{"compound": "bare NiAl(110)", "system": "Ni atom (in C3NiO3; bonded to 3 C, and to 2 Ni and Al of the surface) of reacted Ni(CO)4 (split into C3NiO3 (on Al and Ni) and CO (on Ni)), coverage 1.08 per nm²", "method": "PBEsol ΔSCF on r2SCAN+rVV10 geometries", "remark": "not checked against measurements; other products may be lower; less sure for a transition metal in a compound", "core-level Ni 2p3/2 binding-energy shift (relative to Ni bonded to 4 C in gaseous Ni(CO)4, after adding the adsorbate-free surface's work function) [eV]": -3.21}
{"compound": "bare, unpassivated NiSi(010) (space group No. 62, Pnma setting, b shortest)", "system": "surface Ni atom (bonded to 3 Si, and to N of the adsorbate; 0.2 Å above the adsorbate-free surface's top heavy atom) beside reacted NF3 (split into N (on Ni and Si) and 3 × F (on Si)), surface coverage 0.89 nm⁻²", "method": "RPBE ΔSCF on r2SCAN+rVV10 geometries", "remark": "its lab check passed, but had no case like this; the thin slab distorts; the surface is metastable, as it has a lower form; other products may be lower", "core-level Ni 2p3/2 binding-energy shift (relative to the substrate's own line) [eV]": -1.10}
{"compound": "clean Ni(100) surface", "system": "surface Ni atom (bonded to 8 Ni; level with the surface's top heavy atom; one of 16 alike)", "method": "RPBE ΔSCF on r2SCAN+rVV10 geometries", "remark": "about the mean of a spin-split line", "core-level Ni 2p3/2 binding-energy shift (relative to the substrate's own line) [eV]": -0.57}
{"compound": "gaseous bis(1-dimethylamino-2-propoxo)nickel (Ni(dmap)2)", "system": "Ni atom (bonded to 2 O and 2 N), isolated molecule", "method": "RPBE ΔSCF on r2SCAN+rVV10 geometries", "remark": "its lab check passed, but lacked some of these elements; functionals disagree widely; less sure for a transition metal in a compound", "core-level Ni 2p3/2 binding-energy shift (relative to Ni bonded to 4 C in gaseous Ni(CO)4) [eV]": -3.02}
{"compound": "gaseous tetrakis(trifluorophosphine)nickel (Ni(PF3)4)", "system": "Ni atom (bonded to 4 P), molecule in isolation", "method": "PBEsol ΔSCF on r2SCAN+rVV10 geometries", "remark": "its lab check passed, but lacked some of these elements; less sure for a transition metal in a compound", "core-level Ni 2p3/2 binding-energy shift (relative to Ni bonded to 4 C in gaseous Ni(CO)4) [eV]": 0.06}
{"compound": "Si(100)-(2×1), with one H on each dimer atom", "system": "Ni atom (in C10H10Ni; bonded to 8 C) of reacted NiCp2 (inserted into a surface Si-Si bond), coverage 0.85 per nm²", "method": "HSE06 ΔSCF on r2SCAN+rVV10 geometries", "remark": "not checked against measurements; other products may be lower; less sure for a transition metal in a compound", "core-level Ni 2p3/2 binding-energy shift (relative to Ni bonded to 4 C in gaseous Ni(CO)4) [eV]": -3.13}